compound  space group  case  method  remark  formation energy ΔEf with the Fermi level at the center of the bandgap [eV]
hexagonal La2O3  P-3m1  interstitial As, in the growth that favours it most  r²SCAN with HSE06 band edges  further charges may be stable  3.80